Simulation summary

Li$_2$Y$_2$PaS$_6$ (C2/m) was studied in r²SCAN, where its 4d orbital population per Y atom (occupied states) equals 1.7, its 6d orbital population per Pa atom (occupied states) equals 2.4, its 5f orbital population per Pa atom (occupied states) equals 1.8, its Pa 5f-band center vs. VBM (occupied states) equals -1.36 eV, its 3p orbital population per S atom (occupied states) equals 4.7 and its S 3p-band center vs. VBM (occupied states) equals -3.64 eV.

HgMnTiI$_6$ (P312) was studied in r2SCAN+U+rVV10, where its ΔE$_f$ equals -0.66 eV atom⁻¹.

CuC$_3$N$_2$H$_4$Cl$_3$ (P$\bar{1}$) was studied in r2SCAN+rVV10, where its E$_{hull}$ equals 180 meV/atom, its E$_{coh}$ per atom equals 4.19 eV atom⁻¹ and its density equals 2.41 g/cm3.

Within r²SCAN, NaPdO(AsO$_4$) (C2/c) is found to have a ρ × λ (worst axis) of 109 ×10⁻¹⁶ Ω m² and a transport spin polarization of 75 %.